Calculations on silicon on the gallium site near the interface of Al₂O₃ on cation-terminated In₀.₅Ga₀.₅As(001) (d = 3.7 Å into In₀.₅Ga₀.₅As, measured from interface 1 (Al₂O₃ on the upper, cation-terminated (001) face of In₀.₅Ga₀.₅As)) with TASK (remark: one site in one model; one charge is only metastable; includes a wider rearrangement of the stack; the same calculation in HSE06 missed its lab check) yield an E(+1/0) − EV, with EV of In₀.₅Ga₀.₅As of 0.95 eV, an E(+1/-1) − EV, with EV of In₀.₅Ga₀.₅As of 1.03 eV and an E(0/-1) − EV, with EV of In₀.₅Ga₀.₅As of 1.11 eV.